Simulation summary

We ran r²SCAN on the (201) facet of Th2Cu2Sn (P4/mbm, No. 127) and found that its electron work function is 3.38 eV.
When the (112) facet of ErNiAl4 (Cmcm, No. 63) (non-spin-polarized) is calculated with r²SCAN, the electron work function is 4.30 eV.
When the (121) surface of Ta4W (I4/m) is calculated with r²SCAN+rVV10, the electron work function is 4.93 eV.
We ran r²SCAN on the (130) facet of Ti2TaSn (Cmcm, No. 63) and found that its electron work function is 4.01 eV.
We ran r²SCAN+rVV10 on the (112) facet of La2Te (I4/mmm, No. 139) and found that its electron work function is 2.85 eV.
We ran r²SCAN on the (110) facet of Fe3GaSi2 (P4/mmm, No. 123) (non-spin-polarized) and found that its electron work function is 4.84 eV.
We ran r²SCAN on the (110) facet of Sc2RhGa (P4/mmm, No. 123) and found that its electron work function is 3.92 eV.
When the (110) facet of B33 ZrPd is calculated with r²SCAN+rVV10, the electron work function is 4.34 eV.